Simulation summary

compound	space group	functional	electronic density of states at the Fermi level N(E_F) [per eV per atom]
CFe5Si	Cmc21	DFT (r2SCAN)	0.48
Ag2Ca3Ga7	R-3m	DFT (r2SCAN)	0.34
Fe2Pd8Pt	C2/m	DFT (r2SCAN)	0.61
CaPd3Sn2	P6/mmm	DFT (r2SCAN)	0.47
Hf3Mn8V	Cm	DFT (r2SCAN)	0.62
Co2LaSi4	Pnma	DFT (r2SCAN)	0.31
AlCo2Lu2	Immm	DFT (r2SCAN)	0.74
Fe5MnRh6	Cmmm	DFT (r2SCAN)	0.56